{"formula": "K2CaZnBi2", "sg": "Ibam", "xc": "r2SCAN+rVV10", "energy above hull [meV/atom]": 29, "cohesive energy [eV/atom]": 2.39, "density [g/cm³]": 4.79, "formation energy with spin-orbit coupling [eV/atom]": -0.572}